1. the Σ9 (771)/(-5-57)[1-10] asymmetric tilt grain boundary in rock-salt MgO: DFT-r2SCAN (remark: not checked against measurements) work of separation to the crystal's plain, relaxed faces 4.27 J/m², work of cleaving the perfect crystal on the boundary's planes 6.95 J/m²